Calculated properties

Crystal, Space group, System, Theory, Wavenumber of the lowest-lying optical phonon at the Brillouin zone centre (negative if imaginary) [1/cm]
orthorhombic RbCa2Cl5, Immm, [010]–[100] shear strain: +2.4%, PET-OMAD-S (machine-learned potential), 39.74